First-principles data

Within PBEsol, SnMnAg2S4 [No. 121] (remark: doubtful) is found to have an electronic density of states near the Fermi level (within about 0.2 eV) of 0.091 states/eV per atom and a spin polarization around the Fermi energy of 21.69 %.
Within LDA, Li4MoH4 [I4/m] is found to have an electronic density of states near the Fermi level (within about 0.2 eV) of 0.264 states/eV per atom.
TiZrHfN3 [No. 44] was studied in r²SCAN, where its electronic density of states near the Fermi level (within about 0.2 eV) equals 0.387 states/eV per atom.
ReMoS3Te [No. 156] (at 0.5 GPa) was studied in PBE+D3(BJ), where its electronic density of states near the Fermi level (within about 0.2 eV) equals 0.483 states/eV per atom, its spin polarization around the Fermi energy equals 6.77 % and its maximum atom-resolved spin moment equals 0.267 Bohr magnetons.